Computed values

1. HCOOH(ads) → COOH(ads) + H(ads) on Rh(111) at a CH₂CHCH₂ precoverage of 3.0 nm⁻², surface cell area 1.01 nm²: r2SCAN+rVV10//rev-vdW-DF2 (remark: the same calculation in rev-vdW-DF2 missed its lab check on clean surfaces' barriers; any barrier to entering the layer is left out; the slab's lower magnetic state isn't used) apparent activation energy relative to the gas-phase reactant -0.56 eV
2. ZnO in the wurtzite structure, 0% biaxial strain in the (0001) plane of the film: r2SCAN+rVV10 mean in-plane Born effective charge of Zn (plane normal to c) 2.09 e, mean Z*∥(Zn), parallel to c 2.14 e, mean in-plane Born effective charge of O (plane normal to c) -2.09 e, mean Z*∥(O), parallel to c -2.14 e
3. Ge(100)(2×1) with 0.5 ML OH and 0.5 ML H paired on each dimer, with OH confined to one side of the row, surface Ge atom (bonded to O and 3 Ge; 1.7 Å below the surface's top heavy atom; one of 4 alike): r2SCAN on r2SCAN+rVV10 geometries ground-state QTAIM charge of Ge 0.64 e, Bader atomic charge q(Ge) in the core-hole final state, hole charge counted 0.40 e
4. amorphous In-Zn-O with In:Zn = 2:1, O atom (bonded to 2 In and 2 Zn at 1.99 to 2.23 Å), pristine structure from quench run 2: LAK on r2SCAN geometries (remark: such values missed their lab check; a learned potential made the glass) ¹⁷O quadrupole coupling constant (C_Q) 1.91 MHz
5. Se on Hf's site in free-standing monolayer 1T-HfSe2: HSE06 (remark: one charge is never the lowest in HSE06 (negative U); such values missed their lab check) acceptor level (0/-) above Ev 1.50 eV, acceptor level (0/-) below Ec -0.14 eV, position of the 0/-1 defect transition level relative to E_vac -4.63 eV, double acceptor level (-/2-) above Ev 1.34 eV, double acceptor level (-/2-) below Ec 0.02 eV, position of the -1/-2 defect transition level relative to E_vac -4.79 eV
6. [11̄0]-axis Σ11 (332) symmetric tilt CSL boundary with copper solute atoms in body-centred cubic molybdenum, occupying Mo lattice sites, 4.3 solutes per nm²: r²SCAN nearest-neighbour Cu–Mo spacing (minimum) 2.47 angstrom, q_Bader(Cu solute) -0.54 e, Δδn (normal expansion, relative to clean GB) -0.20 angstrom
7. Cu (Fm3̄m), relaxed [100] tensile loading at a fixed hydrostatic pressure of 4 GPa, with the pressurized crystal as the stress and strain reference: r²SCAN (remark: past the first instability in r2SCAN) true tensile stress at 25% strain 27.6 GPa, true tensile stress at 27.5% strain 29.1 GPa, true tensile stress at 30% strain 30.3 GPa, true tensile stress at 32.5% strain 31.1 GPa, true tensile stress at 35% strain 31.7 GPa, true tensile stress at 37.5% strain 31.9 GPa
8. the gas-phase dissociative ionization e⁻ + Fe(C2H4)(CO)4 → Fe(C2H4)(CO)3 + CO⁺ + 2 e⁻: r2SCAN-D4//ωB97X-D3(BJ) (remark: not checked against measurements; the double hybrid and the other functionals disagree; a ground state's spin is unsure) thermochemical threshold at 0 K 15.57 eV
9. reduced-density amorphous InGaZnO₄ (ρ = 4.75 g cm⁻³), O atom (bonded to 1 In, 2 Ga and 1 Zn at 1.88 to 2.61 Å), pristine structure from quench run 4: LAK on r2SCAN geometries (remark: such values missed their lab check; a learned potential made the glass) ¹⁷O quadrupole coupling constant (C_Q) 2.40 MHz
10. RuAl (Pm-3m), randomly placed Ru vacancies, 2.8 per 100 lattice sites, or 6% of the Ru sites: GGA-PBEsol electronic density of states at the Fermi energy, N(EF) 0.79 states/(eV atom)
11. amorphous Si₃N₄ with F and NH surface densities of 4.3 and 4.3 nm⁻², respectively, etch step (*N)SiF3 + HF(g) + NH3(g) → *NH + NH3(g) + SiF4(g) (HF breaking the last Si-N back bond, with NH3 as the proton's relay; once the site has reacted with 2 HF), reacting Si initially has nearest neighbors F at 1.57, 1.58 and 1.58 Å and N at 1.67 Å and loses its bond to the one at 1.67 Å, 1.16 nm² cell: HSE06-D3(BJ)//r2SCAN+rVV10 (remark: one patch of a glass that a learned potential made; one site of one small amorphous model; the surface is metastable, as it has a lower form) computed Eg of the thin slab before reaction, surface states included 5.08 eV, highest occupied orbital energy of the initial slab on the absolute vacuum scale -6.86 eV, position of the slab's lowest empty level prior to reaction, with the vacuum level set to zero -1.79 eV
12. a-SiO₂ with a low mass density, one Cl2 molecule, at rest in the lowest-energy site of one cell, centered 3.26 Å from the nearest atom of the pristine glass, shortest contact Cl–O 2.95 Å: r2SCAN+rVV10 (remark: the glass is a bond-switching model) net Bader charge on the molecule 0.00 e, intramolecular bond distance 1.986 angstrom, largest single-atom displacement of the glass network 0.04 angstrom, strain energy E_strain of the host glass 0.01 eV
13. (001) silicon with a SiO₂ overlayer, Si dangling bond (backed by three Si, a centre of the Pb family) near the interface, 0.9 Å into the Si from interface 1, total charge +1, reaction: Si-H + H in a bond of the channel → bare Si + H2: r²SCAN (remark: one path at one site in one model; the H2 is bound to the site; may include a change elsewhere in the stack; the same calculation in HSE06 missed its lab check) forward barrier height 1.13 eV, back-reaction barrier, Eb,rev 0.27 eV, total-energy change from initial to final state 0.86 eV
14. Ge-site-doped SiGe (F-43m) with 8.7×10²⁰ Ga atoms per cm³ (3.7% of that sublattice), ordered alloy, neutral dopants in a periodic supercell, undoped r2SCAN lattice parameters, without SOC: HSE06 on r2SCAN geometries (remark: not checked against measurements) number of free holes per dopant atom 1, computed undoped band-gap energy Eg0 1.100 eV
15. the gas-phase ion-pair formation e⁻ + PO2Cl → POCl⁺ + O⁻ + e⁻: ωB97M-V//ωB97X-D3(BJ) (remark: not checked against measurements) thermochemical threshold at 0 K 14.35 eV
16. Si (Fd3̄m), Si primary knock-on atom (PKA), PKA bonded to 4 Si, 144-atom supercell, T = 0 K, recoil about 3° off [111] and 3° from the direction to a bonded neighbor, impact parameter 0.1 Å with the Si atom 2.4 Å ahead, single trajectory at a PKA energy of 13.1 eV: r2SCAN molecular dynamics elapsed time t at peak PE 101.9 fs, PKA displacement magnitude Δr at maximum E_pot 0.20 angstrom, minimum Si–Si distance reached in the cell 1.65 angstrom
17. V_O–2F complex near the a-Al₂O₃/bixbyite In₂O₃(001) interface, 5.2 Å into the a-Al₂O₃ from interface 1: r²SCAN (remark: one site in one model; not checked against measurements) EB (positive = exothermic binding) from 2 atomic F, same charge 0 on both sides of the reaction 12.41 eV
18. gas-phase ion-pair formation e⁻ + YCl2(OMe) → YCl2⁺ + OCH3⁻ + e⁻: ωB97M-V//ωB97X-D3(BJ) (remark: not checked against measurements) thermochemical threshold at 0 K 10.15 eV
19. Ga1 N1 (P6₃mc), V_Ga at the a-type TED, Burgers vector 1/3⟨11-20⟩, line along [0001], glide plane (1-100), core structure: 5/7 ring, one defect per 10.4 Å of line: HSE06 on r2SCAN geometries (remark: the same calculation in r2SCAN missed its lab check in Si) dislocation binding energy (positive = attractive), EF at 51% of the gap above the VBM, charge +1 at the core and -1 in the bulk 5.71 eV, Eb to the dislocation (q = +1, Eb > 0 attractive) 6.80 eV, Eb to the dislocation (q = 0, Eb > 0 attractive) 5.73 eV, Eb to the dislocation (q = -1, Eb > 0 attractive) 4.87 eV
20. water attack facilitated by H₂SO₄(aq) on the SiN_x model cluster SiF₃-N(SiH₃)₂ with rupture of the Si–N bond, 3 additional explicit water molecules, 1 M preassociated etchant, associative pathway: ωB97M-V/SMD//B3LYP-D4 (remark: this method missed its lab check; ωB97M-V's Si-N barriers are far below those from measured etch rates) gas-phase electronic contribution to the activation free energy at 25 °C 12.7 kJ/mol, continuum solvation contribution to the Gibbs energy of activation at 25 °C -26.6 kJ/mol, zero-point energy contribution to the Gibbs free energy of activation at 25 °C 0.3 kJ/mol, thermal contribution to the activation enthalpy (excluding zero-point energy) at 25 °C -2.3 kJ/mol, entropy correction (-TΔS) to the Gibbs activation energy at 25 °C 63.4 kJ/mol
21. gaseous Ir(CH2CHCH2)(CO)3: ωB97M-V//PBE0-D3(BJ) multiplicity of the lowest-energy spin state 1
22. amorphous InGaZnO_x (In/Ga/Zn molar ratio 3/1/1), O atom (bonded to 4 In at 2.14 to 2.28 Å), pristine structure from quench run 2: HSE06 on r2SCAN geometries (remark: such values missed their lab check; a learned potential made the glass) ¹⁷O quadrupole coupling constant (C_Q) 2.34 MHz
23. amorphous InGaZnO_x (In/Ga/Zn molar ratio 2/1/1), O atom (bonded to 3 In and 1 Zn at 2.01 to 2.21 Å), pristine structure from quench run 7: r2SCAN with semicore states (remark: such values missed their lab check; a learned potential made the glass) ¹⁷O quadrupole coupling constant (C_Q) -1.50 MHz
24. bare Al(111), surface Al atom (bonded to 12 Al; 2.3 Å below the surface's top heavy atom; one of 16 alike): r2SCAN on r2SCAN+rVV10 geometries ground-state QTAIM charge of Al -0.01 e, Bader atomic charge q(Al) in the core-hole final state, hole charge counted -1.67 e